| formula | symmetry | functional | shear modulus G [GPa] | modulus of elasticity in tension [GPa] | Poisson's ratio ν | calculated density [g/cm³] | hydrostatic bulk modulus [GPa] | universal anisotropy index A^U |
|---|---|---|---|---|---|---|---|---|
| Sc2Pt6B | R-3m, no. 166 | r²SCAN | 28.5 | 82.0 | 0.44 | 15.4 | 212 | 32 |
| Ti2Nb4C3S3 | C2/c, no. 15 | r²SCAN | 123 | 305 | 0.24 | 6.20 | 194 | 0.07 |
| CaSn5 | P6/mmm, no. 191 | r²SCAN | 10.4 | 29.1 | 0.40 | 6.43 | 48.2 | 6.8 |
| ScIrAl | Pnma, no. 62 | r²SCAN | 39.5 | 108 | 0.37 | 8.53 | 134 | 0.90 |
| NbFeB | P-62m, no. 189 | r²SCAN | 169 | 411 | 0.21 | 7.94 | 238 | 0.16 |
| YPtZn11 | C2/m | r²SCAN | 47.0 | 122 | 0.30 | 8.39 | 104 | 0.43 |
| Li7SbO6 | R3, no. 146 | r²SCAN | 61.9 | 154 | 0.24 | 3.45 | 98.4 | 0.35 |
| V5MoRh2 | Amm2, no. 38 | r²SCAN | 92.3 | 241 | 0.31 | 8.50 | 208 | 0.17 |